Simulation summary

At the r2SCAN+rVV10 level, the band of the antisymmetric C-H stretch of CH3 bonded to Si (6 modes per cell) at the reacting site before the step O-SiMe3* + AlMe3 → O-AlMe2* + SiMe4 (earlier: SiMe3(NMe2) binds at O-H and loses NMe2 as HNMe2) on α-cristobalite SiO2(101) with 4.9 single silanols per nm² (1.6 nm² cell) (remark: such values missed their lab check in r2SCAN+rVV10) shows a harmonic wavenumber of the band's lowest mode of 3089 cm-1, a harmonic wavenumber of the band's highest mode of 3098 cm-1, a harmonic wavenumber (as seen by a field normal to the surface) of 3097 cm-1 and a harmonic wavenumber (as seen by a field parallel to the surface) of 3091 cm-1.